Computed values

formula & system & method & remark & result \\
\hline
gas-phase reaction AlMe3(NH3) → AlMe3 + NH3 & - & PBE0-D3(BJ) & this method missed its lab check & BDE at 298 K 98.3 kJ/mol; reaction entropy ΔS$_{r}$ (298 K, 1 bar) 147 J/(mol K) \\
the gas-phase reaction BH2Me → BH2 + Me & - & CCSD(T)//PBE0-D3(BJ) & not checked against measurements & BDE at 298 K 435.4 kJ/mol \\
gas-phase reaction HfF3 → HfF2 + F & - & CCSD(T)//PBE0-D3(BJ) & not checked against measurements & BDE at 298 K 641.5 kJ/mol \\
gas-phase reaction W(vtms)(CO)5 → W(CO)5 + SiMe3(vinyl) & vtms: vinyltrimethylsilane & ωB97M(2)//PBE0-D3(BJ) & this method missed its lab check & BDE at 298 K 161.5 kJ/mol \\
gas-phase reaction Zn(acac)2(SMe2) → Zn(acac)2 + Me2S & acac: acetylacetonato & PBE0-D3(BJ) & not checked against measurements & BDE at 298 K 24.2 kJ/mol; reaction entropy ΔS$_{r}$ (298 K, 1 bar) 142 J/(mol K) \\
gas-phase reaction Li(iPr-fmd) → Li + iPr-fmd & iPr-fmd: N,N'-diisopropylformamidinato & ωB97M(2)//PBE0-D3(BJ) & not checked against measurements & BDE at 298 K 380.4 kJ/mol \\
gas-phase reaction Ti(C5Me5)Et3 → Ti(C5Me5)Et2 + Et & - & ωB97M-V//PBE0-D3(BJ) & - & BDE at 298 K 203.2 kJ/mol; ΔG$_{r}$ at 298 K and 1 bar 148 kJ/mol; ΔG$_{r}$ at 500 K and 1 bar 111 kJ/mol; ΔG$_{r}$ at 700 K and 1 bar 73 kJ/mol \\
gas-phase reaction Li(NH2) → Li + NH2 & - & CCSD(T)//PBE0-D3(BJ) & not checked against measurements & BDE at 298 K 304.1 kJ/mol \\